Task: estimate the transition-state theory on rev-vdW-DF2//r2SCAN+rVV10 (no better than guessing on published processes) result for the initial uptake of tricarbonyl(2,3-dimethylbutadiene)ruthenium after the inhibitor 3-hexyne (100 Pa; a layer with a one-molecule gap in each cell wherever it stays) on bare Ru(0001) versus amorphous Si3N4 with 4.3 NH2 and 4.3 NH per nm² (precursor at 10 Pa) (remark: this method missed its lab check on sticking probabilities; first steps on ideal surfaces, not a film's selectivity; one patch of a glass that a learned potential made; the slab has a lower form; this approach missed its lab check on selectivity; uptake on Ru(0001) is rough).
Answer: log10 of the Ru(0001)/Si$_3$N$_4$ uptake rate ratio at 150 °C -1.4, log10 of the Ru(0001)/Si$_3$N$_4$ uptake rate ratio at 250 °C -1.6 and log10 of the Ru(0001)/Si$_3$N$_4$ uptake rate ratio at 350 °C -1.7

Task: estimate the transition-state theory on HSE06-D3(BJ)//r2SCAN+rVV10 result for the etch step (*O)3SiF + Cl(g) → (*O)2SiClF + *O• (Cl• breaking the Si-O back bond, from the Si side) on (101) face of low cristobalite (SiO$_2$) bearing 4.9 F atoms per nm² (1.63 nm² cell) (remark: this method missed its lab check on barriers; a lower path may exist; semilocal DFT tends to lower or remove radicals' barriers).
Answer: log₁₀ of the surface reaction rate constant k (s⁻¹) from the adsorbed state at 25 °C -13.4

Task: estimate the r2SCAN+rVV10 result for MoCl5 adsorbed on a full inhibitor layer of hexafluoroacetylacetone (enol) (bound by Hhfac → C5HO2F6* + ½ H2; 2.8 per nm²) on bare TiN(100) (1.78 nm² cell) (remark: not checked against measurements; the adsorbed precursor is ionized, so this holds only at about one per cell).
Answer: molecular adsorption energy (negative if bound) -0.83 eV

Q: What does PBE0-D3(BJ) on r2SCAN+rVV10 geometries give for the reaction Si-C + NH3 → Si-NH2 + H-C of one molecule with one Si-C bond in hydrogen-free silicon oxycarbide glass with 9 atomic percent carbon (simulated as Si$_{42}$C$_{10}$O$_{64}$) (at one 1.96 Å bond picked for a low product, with the attacked Si bonded to 3 O and 1 C, and the leaving C to 4 Si at angles of 105°, 106° and 127° to the bond) (remark: the same calculation in r2SCAN+rVV10 missed its lab check on reaction energies; the glass is a bond-switching model)?
A: The reaction energy relative to the gas-phase molecule and the pristine glass (negative = exothermic) is -2.03 eV.